[PBEsol] layered hexagonal (held flat) GaN with Ca on 4.17% of the cation sites and Si on 4.17% of the cation sites, stress-free, one quasi-random Ga44Ca2Si2N48 cell (remark: not checked against measurements): a-axis lattice constant = 3.330 Å, c-axis length = 4.672 Å